HSE predicts that Va_Si in N2OSi2 [Cmc21, no. 36] (μ_tot(q = 0) = 0 μB, μ_tot(q = -1) = 1 μB, q = 0 in a metastable atomic configuration) (remark: one charge is never the lowest (negative U)) has a (-1/0) thermodynamic transition level above the valence band edge of 0.98 eV and a (-1/0) thermodynamic transition level below the conduction band edge of 5.62 eV.
PBEsol on r²SCAN geometries predicts that an interstitial Tl solute atom in organically modified silicate glass (SiCOH) with two methyl groups to every three Si (average of the lowest-energy sites of the cells) (remark: not checked against measurements; the glass is a bond-switching model) has a (0/+1) thermodynamic transition level above the valence band edge of 4.44 eV.
rev-vdW-DF2 gives an adatom of Cl on free-standing monolayer 1T-HfS2 (remark: one charge is never the lowest in HSE06 (negative U); such values missed their lab check) a (0/+1) thermodynamic transition level above the valence band edge of 0.69 eV, a (0/+1) thermodynamic transition level below the conduction band edge of 0.53 eV, a position of the +1/0 defect transition level relative to E_vac of -5.83 eV, a (-1/0) thermodynamic transition level above the valence band edge of 0.05 eV, a (-1/0) thermodynamic transition level below the conduction band edge of 1.17 eV and a position of the 0/-1 defect transition level relative to E_vac of -6.47 eV.
HISS predicts that the (Pt_Si + Sn_Si) complex in diamond cubic Si [Fd-3m, no. 227] (overall spin moment 0 μB when the defect charge is +2, 1 μB when it is +1) (remark: this method missed its lab check) has a (+1/+2) thermodynamic transition level above the valence band edge of 0.09 eV and a (+1/+2) thermodynamic transition level below the conduction band edge of 1.33 eV.